Simulation summary

SrBaHf2O6 (P4/mmm), uniaxial strain ε = -0.5% along [110] / LDA / energy relative to the unstrained cell 0.313 meV/atom / uniaxial stress, positive in tension -1.298 GPa
rhombohedral graphite (C) (R-3m), +2% biaxial strain parallel to (0001), zero out-of-plane strain / rev-vdW-DF2 / energy relative to the unstrained cell 24.66 meV/atom / mean in-plane stress, positive in tension 22.63 GPa
YGa3O6 (R3), -3% biaxial strain in the (0001) plane / MACE-MPA-0 (machine-learned potential) / energy relative to the unstrained cell 23.71 meV/atom / mean in-plane stress, positive in tension -11.81 GPa
GeTaVS6, sheet, +6% uniaxial strain in its plane, at right angles to a shortest lattice vector / PET-OMAD-S (machine-learned potential) / energy relative to the unstrained cell 12.64 meV/atom / uniaxial stress, positive in tension 2.987 N/m
rutile GeO2, uniaxial strain ε = -0.8% along [100] / PET-MAD-S 1.6 (machine-learned potential) / energy relative to the unstrained cell 0.396 meV/atom / uniaxial stress, positive in tension -1.730 GPa
TiTa3NbC5 (R3m), -3% uniaxial strain along [0001] / PET-OMat-S (machine-learned potential) / energy relative to the unstrained cell 12.02 meV/atom / uniaxial stress, positive in tension -11.60 GPa
NaBiS2 (R-3m), uniaxial strain ε = +1% along [11-20] / PBEsol / energy relative to the unstrained cell 0.511 meV/atom / uniaxial stress, positive in tension 0.728 GPa
spinel MnIn2O4, +0.75% (001) biaxial strain / PET-OMat-S (machine-learned potential) / energy relative to the unstrained cell 0.699 meV/atom / mean in-plane stress, positive in tension 1.096 GPa